[RPBE on r²SCAN geometries] substitutional tantalum on an copper site in a-Cu50Ta50, site-averaged (remark: not checked against measurements; a learned potential made the glass; some hops differ from the host atom's; only 2 sites gave a value; sites were chosen for an easy hop of the host's atom): E_b(solute–V_Cu), neighbouring pair, positive for attraction = 0.57 eV
[PBEsol on r²SCAN geometries] substitutional iridium on an copper site in a-Cu50Ta50, site-averaged (remark: not checked against measurements; a learned potential made the glass; only 2 sites gave a value; sites were chosen for an easy hop of the host's atom): E_b(solute–V_Cu), neighbouring pair, positive for attraction = 0.07 eV, energy barrier for hopping into an adjacent Cu vacancy = 0.91 eV
[RPBE on r²SCAN geometries] substitutional aluminum on an copper site in a-Cu50Ta50, site-averaged (remark: not checked against measurements; a learned potential made the glass; only 2 sites gave a value; sites were chosen for an easy hop of the host's atom): E_b(solute–V_Cu), neighbouring pair, positive for attraction = 0.11 eV, energy barrier for hopping into an adjacent Cu vacancy = 0.53 eV
[RPBE on r²SCAN geometries] substitutional sodium on an copper site in a-Cu50Ta50, site-averaged (remark: not checked against measurements; a learned potential made the glass; only 2 sites gave a value; sites were chosen for an easy hop of the host's atom): E_b(solute–V_Cu), neighbouring pair, positive for attraction = 0.43 eV
[PBEsol on r²SCAN geometries] substitutional silver on an copper site in a-Cu50Zr50, site-averaged (remark: not checked against measurements; a learned potential made the glass; only 2 sites gave a value; sites were chosen for an easy hop of the host's atom): E_b(solute–V_Cu), neighbouring pair, positive for attraction = 0.07 eV
[r2SCAN meta-GGA] Rh on Cu's site in amorphous Cu50Zr50, mean over sites (remark: not checked against measurements; a learned potential made the glass; sites were chosen for an easy hop of the host's atom): E_b(solute–V_Cu), neighbouring pair, positive for attraction = 0.15 eV